Calculations on a free-standing (0001) film of 8 cation layers cut from α (corundum, R-3c) Al2O3 (indexed on a 4.8 × 4.8 × 13.0 Å cell, with 1 × (O replaced by 2 Cl) on each face per 20 Å² cell) with r2SCAN+rVV10 (remark: not checked against measurements; the k-mesh can miss a band edge) yield an ionisation energy (mean of both faces) of 8.83 eV, an electron affinity (mean of both faces) of 2.85 eV and a theoretical band gap (counting any surface states) of 5.98 eV.

Calculations on thermal ALD of Ru on Ru(0001) using Ru(chd)(CO)3 and O3 (doses: 10 Pa for 2 s then 100 Pa for 10 s, with 5 s purges, chd: 1,3-cyclohexadiene) with a mean-field microkinetic model on r2SCAN+rVV10//rev-vdW-DF2 (worse than guessing on published processes) (remark: this model missed its lab check; the model has no sink for the precursor's carbon, so any that stays limits growth) yield a lowest temperature of the ALD window (scanned from 50 to 400 °C) of 125 °C.

With B2GP-PLYP-D3(BJ)//ωB97X-D3(BJ), we obtain for gaseous P(SH)2 (name: bis(sulfanyl)phosphorus) (remark: not checked against measurements) a vertical ionization energy of 7.48 eV, an adiabatic ionization energy of 7.34 eV, a vertical electron affinity of 0.78 eV, an adiabatic electron affinity of 1.63 eV and an anion vertical detachment energy of 2.01 eV.

Calculations on an In atom (neighbours O at 2.02, 2.10, 2.16, 2.17 and 2.22 Å; nearest metal Ga at 2.92 Å; 2.42 Å from the defect) at an O vacancy (charge +2; the missing O was bonded to 3 In and 1 Ga; nearest metals Ga at 2.1 Å, In at 2.3 Å, In at 2.4 Å, In at 2.5 Å and Zn at 3.1 Å) in amorphous-phase InGaZnO4 with HSE06 ΔSCF on r2SCAN geometries (remark: not checked against measurements; a learned potential made the glass; includes a lasting rearrangement of the glass; without the cell's charged background, about 0.2 eV higher per unit of positive charge) yield a core-level In 3d binding-energy shift (relative to its element's mean in the defect-free film) of 0.42 eV.

Calculations on Mn substituting for Cu at the (101)[010] symmetric tilt grain boundary in θ-CuAl2 (4.34 solute atoms per nm²) with PBEsol + Landauer transport (remark: the same calculation in r2SCAN missed its lab check on pure metals' clean boundaries; a lower structure of the clean boundary exists; the solute hardly binds there; the solute's site lies off the boundary plane; the functionals differ widely on the added resistance; what a magnetic solute adds depends strongly on the functional; the functionals differ on the solute's moment; may not be converged) yield a specific resistance of one spin channel alone (spin up) of 2.08 fΩ m² and a specific resistance of one spin channel alone (spin down) of 2.88 fΩ m².

With B3LYP-D4/C-PCM, we obtain for the aqueous Si(OSiH3)2(OH)-OSiH3 + HF2⁻ reaction (Si–O cleavage, SiO2 cluster model) (associative attack at 1 molar etchant, with 3 more water molecules included explicitly) (remark: this method missed its lab check) a Gibbs energy rise at 25 °C (between the two points that set ωB97M-V's barrier) of 61.1 kJ/mol.

With HSE06-D3(BJ)//r2SCAN+rVV10, we obtain for the reaction H* + H* → H2(g) (recombinative desorption) at neighbouring atoms of two dimers in one row (Si-H and Si-H) on Si0.75Ge0.25(001)-(2×1) at the Si in-plane lattice parameter (ε = −1.0%), otherwise clean (cell cross-section 2.36 nm² parallel to the surface) (remark: not checked against measurements; one random arrangement of the alloy) a reaction energy (to the separated products) of 1.69 eV, a reaction energy (to the adsorbed products, before desorption) of 1.58 eV and a desorption energy of the gaseous product of 0.11 eV.

With rev-vdW-DF2, we obtain for cyclic CH2CH2CH2CH2CH adsorbed on the Rh(111) surface (remark: this method missed its lab check; some starts fell apart, so it may be short-lived) a formation energy (against CH4(g) and H2(g)) of 3.32 eV.

Calculations on the reaction Hf(NMe2)4 → C8H23HfN4* + H* (by C-H scission; Hf(NMe2)4 = tetrakis(dimethylamido)hafnium) at a full inhibitor layer of hexanethiol (bound by HexSH → C6H13S* + ½ H2; 6.1 per nm²) on clean W(110) surface (cell footprint 1.48 nm²) with rev-vdW-DF2//r2SCAN+rVV10 (remark: not checked against measurements; from a constrained structure, not a true saddle; the inhibitors move aside, over an unknown barrier) yield a transition-state energy (relative to the separated reactants) of 10.74 eV, an activation barrier (from the adsorbed state) of 11.07 eV and a shift of the transition-state energy by the inhibitor (inhibited less uninhibited surface, each at its best site) of 13.78 eV.

With HSE06 on r2SCAN+rVV10 geometries, we obtain for HfO2 in the tetragonal P42/nmc structure with Al replacing 6.25% of the cations, charge-balanced by vacancies on 1.56% of the O sites (fully relaxed Hf30Al2O63 supercell, one special quasi-random structure) (remark: not checked against measurements; the tetragonal cell is distorted, and is tetragonal only on average) a highest filled level relative to the polar Pca21 phase's (aligned at the anions) of -0.05 eV and a lowest empty level relative to the polar Pca21 phase's (aligned at the anions) of 0.44 eV.

With scalar-relativistic PBE0, we obtain for a pair of neutral H and Rh atoms in vacuum (lowest state found, E(AB) − E(A) − E(B)) (remark: not checked against measurements) an interaction energy (0.25 Å apart) of 591.6 eV, an interaction energy (0.3 Å apart) of 406.9 eV, an interaction energy (0.35 Å apart) of 286.8 eV, an interaction energy (0.4 Å apart) of 204.3 eV, an interaction energy (0.45 Å apart) of 146.7 eV and an interaction energy (0.5 Å apart) of 106.1 eV.

Calculations on an additional ruthenium atom in the amorphous Ta2N matrix (initial guess: largest voids, structure relaxed, mean across sites) with r²SCAN (remark: this method missed its lab check; a learned potential made the glass; other atoms move most in some hops; the glass settled further at some sites; single hops understate the barrier to diffusion) yield a barrier of the easiest single hop of 1.56 eV and a solution energy at the easiest hop's saddle (against bulk Ru) of 1.71 eV.

Calculations on an O dangling bond (backed by one Si) near the interface of SiO2 on Si(001) (3.8 Å into the amorphous SiO2 from interface 1, total charge 0, reaction: O-H + H′2 → O-H′ + HH′) with r²SCAN (remark: one path at one site in one model; the same calculation in HSE06 missed its lab check) yield an energy of the transition state relative to the neutral passivated site alone and H2 in the gas of 2.81 eV and an energy of the final state relative to the neutral passivated site alone and H2 in the gas of 0.00 eV.

With LAK on r2SCAN geometries, we obtain for an O atom (bonded to 2 In and 2 Zn; 2.97 Å from the defect) at an O vacancy holding one H (charge +1; as H on metal; the missing O was bonded to 2 In and 2 Zn; nearest metals In at 2.1 Å, Zn at 2.2 Å, In at 2.5 Å, Zn at 2.7 Å and Zn at 2.7 Å) in amorphous oxide of In and Zn in the atomic ratio 1:3 (remark: such values missed their lab check; a learned potential made the glass) a quadrupole coupling C_Q of ¹⁷O of 1.90 MHz.

With B2GP-PLYP-D3(BJ)//ωB97X-D3(BJ), we obtain for the gas-phase dissociation PhOMe → OPh + CH3 (parent molecule: anisole) (remark: not checked against measurements; spin-contaminated) a bond dissociation energy at 0 K of 2.82 eV.

With HSE06 on r2SCAN geometries, we obtain for an O atom (bonded to 2 In and 2 Zn; 3.13 Å from the defect) at an O vacancy (charge 0; the missing O was bonded to 3 In and 1 Zn; nearest metals In at 1.7 Å, In at 2.1 Å, Zn at 2.3 Å, In at 2.4 Å and Zn at 3.3 Å) in amorphous oxide with a metal composition of In:Ga:Zn = 4:1:1 (remark: such values missed their lab check; a learned potential made the glass; it may ionize in a larger cell; the sign means little, as η is near 1) a quadrupole coupling C_Q of ¹⁷O of 2.66 MHz.

With rev-vdW-DF2, we obtain for SiClCH3 adsorbed on Si-terminated tetragonal WSi2(112) (remark: this method missed its lab check) a formation energy (against CH4(g), SiH4(g), HCl(g) and H2(g)) of -1.44 eV.

With r2SCAN-D4/SMD//B3LYP-D4 with no outer waters, we obtain for the aqueous conversion of [Ag(C2H8N2)(H2O)2]⁺ (roughly tetrahedral, singlet, ligand bound by 2 amine N) to [Ag(C2H8N2)(H2O)]⁺ (linear, singlet, ligand bound by 1 amine N) (balanced by liquid water; ligand, in any protonation state: ethylenediamine) (remark: not checked against measurements) a standard Gibbs energy change at 25 °C of 5.6 kJ/mol.

Calculations on H interstitial near the amorphous HfO2/amorphous InGaZn4O7 interface (3.9 Å from interface 2 in a-InGaZn4O7, bonded to 1 O for q = +1 and to 2 Zn for q = -1) with r²SCAN (remark: one site in one model; one charge is only metastable; the same calculation in HSE06 missed its lab check) yield a transition level above valence band of amorphous InGaZn4O7 (+1/-1) of 2.56 eV.

Calculations on single-layer Ga2Se3 with an α-In2Se3-type structure (at -1% biaxial strain, in a form with sixfold metals and the middle anion centred (AbCaB), on the polar form's lattice) with r²SCAN (remark: not checked against measurements) yield an energy relative to the polar form of 472.99 meV per 5-atom cell.

With GGA-PBEsol, we obtain for diffusion of Co-site Ti via Co vacancies in hcp cobalt in P63/mmc (path: the lowest for long-range travel) (remark: a rival form or path lies close; the same calculation in RPBE missed its lab check) a migration volume (positive if pressure raises the barrier) of 1.8 Å³, a slope of the migration barrier with tensile biaxial strain in the (001) plane of -19 meV/%, a slope of the migration barrier with tensile strain under uniaxial stress along [100] (minimum over orientations) of -48 meV/% and a slope of the migration barrier with tensile strain under uniaxial stress along [100] (maximum over orientations) of 57 meV/%.

With ωB97M(2)//PBE0-D3(BJ), we obtain for the gas-phase reaction Rh(cod)Cp → Rh(cyclo[CH2CH2CHCHCH2CHCHCH]) + CpH (cod: 1,5-cyclooctadiene) (remark: not checked against measurements; a ground state's spin is unsure) a reaction enthalpy at 298 K of 412.6 kJ/mol.

With rev-vdW-DF2, we obtain for an ordered monolayer of the phosphonic acid C6H7O3P (R-PO(OH)2 → RPO3H* + ½ H2, R = phenyl) on bare Ta(110) surface (grafting density 4.35 molecules/nm², 2 per simulation cell) a mean number of bonds to the surface of 2 per molecule and a mean bond length from the molecule's O to the surface's Ta of 2.15 Å.

With B2GP-PLYP-D3(BJ)//ωB97X-D3(BJ), we obtain for the gas-phase ion-pair formation e⁻ + TiCp2Me → TiCp2⁺ + CH3⁻ + e⁻ (remark: not checked against measurements) a thermochemical threshold energy at 0 K of 7.89 eV.

Calculations on the aqueous conversion of [ReO3(OH)(H2O)] (distorted trigonal bipyramidal, singlet) to [ReO3(OH)] (tetrahedral, singlet) (balanced by liquid water) with ωB97M-V/SMD//B3LYP-D4 with no outer waters (remark: not checked against measurements) yield a standard Gibbs energy change at 25 °C of -11.8 kJ/mol.

Calculations on aqueous [ScF3(H2O)3] (octahedral, singlet) with ωB97M-V/SMD//B3LYP-D4 with 12 explicit outer waters yield a total intrinsic atomic orbital charge on the outer waters of 0.21 e.

With r2SCAN-D4//ωB97X-D3(BJ), we obtain for gaseous Co(NH2)2⁺ (quintet, cation of: diamidocobalt) (remark: the triplet is spin-contaminated, so the true gap may differ much) an electronic energy of the triplet relative to the quintet of 0.29 eV.

With RPBE ΔSCF on r2SCAN+rVV10 geometries, we obtain for a surface Ti atom (bonded to 8 Si, and to O of the adsorbate; 0.2 Å above the adsorbate-free surface's top heavy atom) beside intact adsorbed OH on pristine (001) facet of C54-type TiSi2 (areal coverage of 0.64 per square nanometer) (remark: its lab check passed, but had no case like this; the thin slab distorts; the surface is metastable, as it has a lower form; its calibration, in a metal, may not carry over) a core-level Ti 2p3/2 binding energy (from the Fermi level, calibrated to one measured line) of 454.43 eV.

With rev-vdW-DF2, we obtain for pseudomorphic Au on TiN(111), with a full layer of O in the places of the next N (remark: the same calculation in r2SCAN+rVV10 missed its lab check on wetting; an idealized termination) an energy per atom to add monolayer 1 from the unstrained bulk metal (negative if it wets) of 0.68 eV, an energy per atom to add monolayer 2 from the unstrained bulk metal of 0.15 eV, an energy per atom to add monolayer 3 from the unstrained bulk metal of 0.02 eV, a change in surface energy from the first monolayer, against the bulk metal of 1.40 J/m² and a binding energy per atom of the first monolayer against free atoms (positive if bound) of 2.69 eV.

With vdW-DF2, we obtain for HNEtMe adsorbed on bare Mo(110) (molecularly adsorbed at 0.89 per nm²) a shortest bond from adsorbate N to surface Mo of 2.47 Å.

With HISS, we obtain for Ag_i in low quartz (silica) (μ_tot(q = +1) = 0 μB, μ_tot(q = 0) = 1 μB) (remark: one charge is never the lowest (negative U)) a mass-weighted displacement ΔQ between the charge states (+1/0) of 11.43 amu^½ Å and a largest displacement of an atom between the charge states (+1/0) of 0.91 Å.

Calculations on the reaction Ir(MeCp)(chd)(g) + 9/2 H2(g) → Ir(s) + 6 C2H4(g) (chd: 1,3-cyclohexadiene) with optB88-vdW//rev-vdW-DF2 (remark: this method missed its lab check, putting depositions too far uphill) yield an electronic reaction energy of 0.31 eV, a reaction free energy with each gas at 1 bar (200 °C) of -0.54 eV, a reaction free energy with each gas at 1 bar (300 °C) of -0.82 eV and a reaction free energy with each gas at 1 bar (400 °C) of -1.08 eV.